formula; case; theory; remark; NQCC C_Q for ¹⁷O [MHz]
a-GaZnO (Ga:Zn = 1:2); "O atom (bonded to 4 Zn; 2.81 Å from the defect) at an O vacancy with one H 3.9 Å away (charge -1; as H on metal; the missing O was bonded to 1 Ga and 3 Zn; the metals nearest to the vacant site are Zn at 1.5 Å, Zn at 1.6 Å, Zn at 1.8 Å, Zn at 2.0 Å and Zn at 3.3 Å)"; HSE06 on r²SCAN geometries; "such values missed their lab check; a learned potential made the glass; metals trap two of the electrons, and in HSE06 such forms are almost never as stable as charge +1"; 2.58